Simulation summary

aluminium nitride, Be at the Al position (Be<sub>Al</sub>), charge 0, spin 1/2, about C3v symmetry, nucleus: N with 4 Al at 1.89 to 1.90 Å, 2.88 Å from the atom with the most spin, mean of 3 alike by DD-PBE0 on HSE06 geometries -> ¹⁴N isotropic hyperfine coupling constant 3.49 MHz, nitrogen-14 anisotropic hyperfine parameter (A∥ − a)/2 2.46 MHz, ¹⁴N quadrupole coupling constant e²qQ/h 0.18 MHz, atomic spin population (Voronoi partitioning) 0.042 electrons